First-principles data

ωB97M-V//r2SCAN+rVV10 run on monoclinic HfO₂(001) with a bridging hydroxyl coverage of 7.6 OH/nm², reaction O-H* + Ta(NMe2)5 → O-Ta(NMe2)4* + HNMe2 (first ligand exchange), 1.06 nm² cell (remark: r2SCAN+rVV10 missed its lab check on barriers; the path ends above the lowest product, and the step's own rise may be far lower) finished: E_a,overall incl. desorption (largest energy increase from any state to a later one) = 0.23 eV